Computed values

| formula | system | method | remark | result |
|---|---|---|---|---|
| MeOH adsorbed on AlN(0001), with OH on three in four of the top Al atoms and H2O on the rest | coverage 1.00 per nm², intact | r2SCAN+rVV10 | not checked against measurements; the slab has an unscreened polarization field; the surface is metastable, as it has a lower form | adsorption energy (negative if bound) -0.80 eV |
| octafluorocyclobutane adsorbed on fluorinated β-Ga2O3(010), with 2.9 terminal F and 8.7 bridging F per nm² | coverage 0.73 per nm², intact | ωB97M-V//r2SCAN+rVV10 | not checked against measurements; the surface is metastable, as it has a lower form | adsorption energy (negative if bound) -0.67 eV |
| SiH3N(CH3)2 on the Si-terminated (110) surface of Mo3Si precovered with 14.8 F/nm² | supercell area of 1.35 nm² | optB88-vdW//rev-vdW-DF2 | the same calculation in rev-vdW-DF2 missed its lab check on clean surfaces; the surface itself rearranges; the layer rearranges into a lower form than its reference; an adsorbed state may be short-lived; it may split as it lands; may include a further rebuilding of the surface | adsorption energy (negative if bound) -0.75 eV |
| MoO2I2 on C2H5-precovered Mo(110) (3.6 C2H5/nm²) | supercell area of 1.12 nm² | rev-vdW-DF2 | this method missed its lab check on clean surfaces | adsorption energy (negative if bound) -5.11 eV |
| Si2H6 on the Si-terminated (10-12) surface of TaSi2 precovered with 9.2 Cl/nm² | supercell area of 1.53 nm² | r2SCAN+rVV10//rev-vdW-DF2 | the same calculation in rev-vdW-DF2 missed its lab check on clean surfaces; the surface itself rearranges; the layer rearranges into a lower form than its reference; it may split as it lands; may include a further rebuilding of the surface; the layer is metastable | adsorption energy (negative if bound) -0.28 eV |
| Ti(CH3)2Cp2 adsorbed on Si/Ti-terminated C54-TiSi2(131) (axes a < b < c) | - | rev-vdW-DF2 | this method missed its lab check | adsorption energy (negative if bound) -1.87 eV; formation energy (against Ti(s), CH4(g) and H2(g)) 9.58 eV |
| Sn(NMe2)4 adsorbed on hydroxylated bixbyite In2O3(111), with 3.4 bridging OH per nm² | coverage 0.56 × 10¹⁴ cm⁻², molecular state | rev-vdW-DF2//r2SCAN+rVV10 | not checked against measurements; a bond of the surface opens | adsorption energy (negative if bound) -1.60 eV |
| H2 adsorbate on gamma-TiAl(110) (Al termination) precovered with Cl at 11.0 nm⁻² | supercell area of 1.37 nm² | optB88-vdW//rev-vdW-DF2 | the same calculation in rev-vdW-DF2 missed its lab check on clean surfaces; the surface itself rearranges; the layer rearranges into a lower form than its reference; may include a further rebuilding of the surface; the layer is metastable | adsorption energy (negative if bound) -0.08 eV; change in adsorption energy from the clean surface (positive if weaker) -0.02 eV |
| hexafluorobutadiene adsorbed on W(110), with half a layer of O in threefold hollows (2×1) | coverage 0.88 × 10¹⁴ cm⁻², molecular state | r2SCAN+rVV10 | not checked against measurements | adsorption energy (negative if bound) -0.89 eV |
| SiMe3(OMe) adsorbed on bare monoclinic HfO2(-111) | coverage 0.76 × 10¹⁴ cm⁻², molecular state | RPA+rSE@PBEsol//r2SCAN+rVV10 | not checked against measurements | adsorption energy (negative if bound) -1.41 eV |
| NO/HfN(100) with mixed Hf/N termination | - | rev-vdW-DF2 | this method missed its lab check | adsorption energy (negative if bound) -2.98 eV; formation energy (against NH3(g), H2O(g) and H2(g)) 1.24 eV |
| BH3 adsorbed on Rh(211) already carrying 5.6 Cl adatoms per square nanometre | supercell area of 1.07 nm² | optB88-vdW//rev-vdW-DF2 | the same calculation in rev-vdW-DF2 missed its lab check on clean surfaces | adsorption energy (negative if bound) -1.56 eV; change in adsorption energy from the clean surface (positive if weaker) 0.96 eV |
| GaEt3 adsorbed on chlorinated rutile TiO2(110), with 2.6 terminal Cl and 2.6 bridging Cl per nm² | coverage 0.87 × 10¹⁴ cm⁻², molecular state | r2SCAN+rVV10 | not checked against measurements; depends on the slab's thickness; at best metastable, as a reacted form is lower in r2SCAN+rVV10 | adsorption energy (negative if bound) -1.28 eV |
| WF6 adsorbed on Si-terminated tetragonal WSi2(112) precovered with 14.5 Si per nm² | 1.24 nm² cell | rev-vdW-DF2 | this method missed its lab check on clean surfaces; an adsorbed state may be short-lived; the search may have missed a lower arrangement of the layer | adsorption energy (negative if bound) -0.44 eV |
| InMe3 adsorbed on TiN(111), with a full layer of F in the places of the next N | coverage 1.08 per nm², intact | r2SCAN+rVV10 | not checked against measurements; an idealized termination | adsorption energy (negative if bound) -0.53 eV |
| SiH2I2 adsorbed on Si-terminated CoSi2(111) precovered with 9.0 Cl per nm² | 1.12 nm² cell | RPBE//rev-vdW-DF2 | the same calculation in rev-vdW-DF2 missed its lab check on clean surfaces; the surface itself rearranges; may include a further rebuilding of the surface | adsorption energy (negative if bound) 0.19 eV; change in adsorption energy from the clean surface (positive if weaker) -0.05 eV |
| HfCp(NMe2)3 adsorbed on bare hexagonal La2O3(0001) | coverage 0.83 × 10¹⁴ cm⁻², molecular state | ωB97M-V//r2SCAN+rVV10 | not checked against measurements | adsorption energy (negative if bound) -2.33 eV |
| SiH3CH3 adsorbate on the Co/Si-terminated CoSi(100) slab with a pre-existing Si adlayer of 13.7 atoms nm⁻² | supercell area of 1.17 nm² | rev-vdW-DF2 | this method missed its lab check on clean surfaces | adsorption energy (negative if bound) -0.33 eV |
| ZrCp2Cl2 adsorbed on Si-terminated ZrSi2(021) (axes c < a < b) | - | optB88-vdW//rev-vdW-DF2 | the same calculation in rev-vdW-DF2 missed its lab check | adsorption energy (negative if bound) -1.20 eV; formation energy (against Zr(s), CH4(g), HCl(g) and H2(g)) 5.09 eV |
| atomic N adsorbed on hydroxylated α-Al2O3(0001), with 5.1 terminal OH and 5.1 bridging OH per nm² | 0.73 adsorbates per nm² | RPBE-D3//r2SCAN+rVV10 | not checked against measurements; at best metastable, as a reacted form is lower in r2SCAN+rVV10 | adsorption energy (negative if bound) -0.11 eV; adsorption energy (against half a free N2 molecule) 4.95 eV |
| SiBr3Cl on Si-terminated HfSi(210) (b < c < a setting) | - | RPBE//rev-vdW-DF2 | the same calculation in rev-vdW-DF2 missed its lab check | adsorption energy (negative if bound) 0.12 eV; formation energy (against HCl(g), SiH4(g), HBr(g) and H2(g)) -2.53 eV |
| CF2 adsorbed on α-quartz SiO2(10-10) with 7.6 vicinal silanol groups per square nanometre | coverage 0.76 × 10¹⁴ cm⁻², molecular state | RPBE-D3//r2SCAN+rVV10 | the same calculation in r2SCAN+rVV10 missed its lab check; at best metastable, as a reacted form is lower in r2SCAN+rVV10 | adsorption energy (negative if bound) -0.30 eV |
| B2H6(ads) on freestanding ML-WSe2 | coverage 0.66 × 10¹⁴ cm⁻², molecular state | HSE06-D3//r2SCAN+rVV10 | not checked against measurements | adsorption energy (negative if bound) -0.35 eV |
| BCl3 adsorbed on fluorinated rutile GeO2(110), with 5.6 terminal F and 5.6 bridging F per nm² | coverage 0.93 per nm², intact | rev-vdW-DF2//r2SCAN+rVV10 | not checked against measurements; depends on the slab's thickness; at best metastable, as a reacted form is lower in r2SCAN+rVV10 | adsorption energy (negative if bound) -0.29 eV |